compound  case  theory  remark  arithmetic mean of the F-Si ICOHP over added F atoms bonded to 1 Si [eV]  average covalent bond order ICOBI between F and Si for newly added F bonded to 1 Si
HF/4H-SiC(11-20) at 7.5 HF nm⁻², from the clean surface  cell area 1.07 nm²  r²SCAN+rVV10  from a provisional projection  -8.61  0.65